Simulation summary

We ran r2SCAN+rVV10 on Ti2CTe2 (P-3m1) and found that its imaginary part of the interband dielectric function at 3 eV is 15 and its imaginary part of the interband dielectric function at 5 eV is 7.1.